LAK on r²SCAN geometries gives an O atom (bonded to 1 In and 3 Zn at 1.96 to 2.18 Å) in a-In–Ga–Zn–O with cation ratio In:Ga:Zn = 5:1:6 (defect-free, quenched sample 4) (remark: such values missed their lab check; a learned potential made the glass) a ¹⁷O quadrupole coupling C_Q (eQV_zz/h) of -1.45 MHz. HSE06 on r²SCAN geometries predicts that an O atom (bonded to 2 In and 1 Zn; 3.30 Å from the defect) at an O vacancy (charge +2; the missing O was bonded to 2 In and 1 Zn; nearest metals In at 2.2 Å, Ga at 2.4 Å, Zn at 2.7 Å, Ga at 3.0 Å and In at 3.0 Å) in InGaZnO4 (amorphous) (remark: such values missed their lab check; a learned potential made the glass) has a ¹⁷O quadrupole coupling C_Q (eQV_zz/h) of 3.27 MHz. LAK on r²SCAN geometries predicts that an O atom (bonded to 1 Ga and 2 Zn; 3.77 Å from the defect) at interstitial H (charge +1; as a hydroxyl; nearest metals In at 2.6 Å, In at 2.7 Å, Zn at 2.9 Å, In at 3.2 Å and In at 3.3 Å) in a-In–Ga–Zn–O with cation ratio In:Ga:Zn = 4:2:3 (remark: such values missed their lab check; a learned potential made the glass) has a ¹⁷O quadrupole coupling C_Q (eQV_zz/h) of 4.06 MHz. HSE06 on r²SCAN geometries gives an O atom (of a hydroxyl; neighbours Ga at 2.07 Å (which has 5 O), In at 2.23 Å (6 O), In at 2.25 Å (5 O); H at 0.978 Å; 0.98 Å from the defect) at interstitial H (charge +1; as a hydroxyl; nearest metals Ga at 2.5 Å, In at 2.7 Å, Zn at 2.7 Å, In at 2.9 Å and Ga at 2.9 Å) in amorphous In-Ga-Zn oxide (In:Ga:Zn = 1:2:1) (remark: such values missed their lab check; a learned potential made the glass) a ¹⁷O quadrupole coupling C_Q (eQV_zz/h) of -5.86 MHz and a η (EFG) of 0.33. r²SCAN with semicore states gives an O atom (bonded to 4 In at 2.16 to 2.34 Å) in In2O3 (amorphous) (defect-free, quenched sample 3) (remark: such values missed their lab check; a learned potential made the glass) a ¹⁷O quadrupole coupling C_Q (eQV_zz/h) of 2.30 MHz. LAK on r²SCAN geometries gives an O atom (bonded to 1 In and 3 Zn at 1.97 to 2.11 Å) in a-In–Ga–Zn–O with cation ratio In:Ga:Zn = 1:1:2 (defect-free, quenched sample 3) (remark: such values missed their lab check; a learned potential made the glass) a ¹⁷O quadrupole coupling C_Q (eQV_zz/h) of 2.98 MHz. LAK on r²SCAN geometries predicts that an O atom (bonded to 4 In at 2.09 to 2.29 Å) in a-In–Ga–Zn–O with cation ratio In:Ga:Zn = 10:1:1 (defect-free, quenched sample 2) (remark: such values missed their lab check; a learned potential made the glass) has a ¹⁷O quadrupole coupling C_Q (eQV_zz/h) of -2.71 MHz. HSE06 on r²SCAN geometries predicts that an O atom (of a hydroxyl; neighbours In at 2.13 Å (which has 5 O), In at 2.25 Å (6 O), In at 2.53 Å (6 O); H at 0.978 Å; 0.98 Å from the defect) at interstitial H (charge +1; as a hydroxyl; nearest metals In at 2.4 Å, In at 2.6 Å, In at 2.7 Å, Zn at 2.7 Å and In at 3.1 Å) in a-In–Ga–Zn–O with cation ratio In:Ga:Zn = 4:1:1 (remark: such values missed their lab check; a learned potential made the glass) has a ¹⁷O quadrupole coupling C_Q (eQV_zz/h) of -5.02 MHz and a η (EFG) of 0.34. HSE06 on r²SCAN geometries gives an O atom (bonded to 3 In at 2.08 to 2.14 Å) in a-In–Ga–Zn–O with cation ratio In:Ga:Zn = 5:1:3 (defect-free, quenched sample 4) (remark: such values missed their lab check; a learned potential made the glass; the sign means little, as η is near 1) a ¹⁷O quadrupole coupling C_Q (eQV_zz/h) of -5.26 MHz. HSE06 on r²SCAN geometries gives an O atom (bonded to 1 In, 1 Ga and 2 Zn at 1.98 to 2.21 Å) in amorphous In-Ga-Zn oxide (In:Ga:Zn = 2:1:2) (defect-free, quenched sample 3) (remark: such values missed their lab check; a learned potential made the glass) a ¹⁷O quadrupole coupling C_Q (eQV_zz/h) of 1.72 MHz. r²SCAN gives an O atom (bonded to 3 In and 1 Ga; 3.18 Å from the defect) at an O vacancy holding one H (charge -1; as H on metal; the missing O was bonded to 1 In, 1 Ga and 2 Zn; nearest metals Zn at 1.9 Å, Ga at 1.9 Å, Zn at 2.4 Å, In at 3.2 Å and Ga at 3.4 Å) in a-In–Ga–Zn–O with cation ratio In:Ga:Zn = 3:1:2 (remark: such values missed their lab check; a learned potential made the glass; it may ionize in a larger cell; metals trap two of the electrons, and in HSE06 such forms are almost never as stable as charge +1) a ¹⁷O quadrupole coupling C_Q (eQV_zz/h) of -3.80 MHz and a η (EFG) of 0.30. HSE06 on r²SCAN geometries gives an O atom (bonded to 3 In and 1 Zn; 3.61 Å from the defect) at an O vacancy holding two H (charge 0; as two H on metals; the missing O was bonded to 3 In; nearest metals In at 2.0 Å, In at 2.1 Å, In at 2.3 Å, In at 2.8 Å and In at 3.3 Å) in amorphous oxide of In and Zn in the atomic ratio 5:1 (remark: such values missed their lab check; a learned potential made the glass) a ¹⁷O quadrupole coupling C_Q (eQV_zz/h) of -1.04 MHz. r²SCAN with semicore states predicts that an O atom (bonded to 1 In, 1 Ga and 2 Zn at 1.86 to 2.36 Å) in a-In–Ga–Zn–O with cation ratio In:Ga:Zn = 1:3:6 (defect-free, quenched sample 4) (remark: such values missed their lab check; a learned potential made the glass; the sign means little, as η is near 1) has a ¹⁷O quadrupole coupling C_Q (eQV_zz/h) of 1.80 MHz. LAK on r²SCAN geometries gives an O atom (bonded to 1 In, 1 Ga and 1 Zn; 2.94 Å from the defect) at an O vacancy holding one H (charge +1; as H on metal; the missing O was bonded to 1 Ga and 2 Zn; nearest metals Zn at 1.9 Å, Ga at 1.9 Å, Zn at 2.3 Å, Zn at 3.5 Å and In at 3.6 Å) in a-In–Ga–Zn–O with cation ratio In:Ga:Zn = 1:1:4 (remark: such values missed their lab check; a learned potential made the glass) a ¹⁷O quadrupole coupling C_Q (eQV_zz/h) of -4.00 MHz. HSE06 on r²SCAN geometries gives an O atom (bonded to 3 Ga; 3.80 Å from the defect) at interstitial H (charge +1; as a hydroxyl; nearest metals Ga at 2.4 Å, Ga at 2.6 Å, In at 2.7 Å, Ga at 2.9 Å and Ga at 3.6 Å) in amorphous oxide of In and Ga in the atomic ratio 1:5 (remark: such values missed their lab check; a learned potential made the glass) a ¹⁷O quadrupole coupling C_Q (eQV_zz/h) of 5.03 MHz. LAK on r²SCAN geometries predicts that an O atom (bonded to 4 In; 3.68 Å from the defect) at interstitial H (charge -1; as a hydroxyl; nearest metals In at 2.7 Å, In at 2.8 Å, In at 2.9 Å, Ga at 2.9 Å and Zn at 3.1 Å) in a-In–Ga–Zn–O with cation ratio In:Ga:Zn = 3:1:1 (remark: such values missed their lab check; a learned potential made the glass; it may ionize in a larger cell; metals trap two of the electrons, and in HSE06 such forms are almost never as stable as charge +1; includes a lasting rearrangement of the glass) has a ¹⁷O quadrupole coupling C_Q (eQV_zz/h) of 2.57 MHz.